Calculated properties

Compound	Case	Functional	Remark	min(a, b, c) [Å]	Second-longest lattice constant [Å]	Longest unit-cell edge [Å]	Formula-unit volume [Å³]	Maximum atomic displacement from ideal positions [Å]
anatase TiO2 with 1 Al for Ti and 1 V for Ti in 16 formula units	lowest arrangement found, stress-free, space group Pm	r2SCAN+rVV10	not checked against measurements	3.760	3.765	9.477	33.54	0.15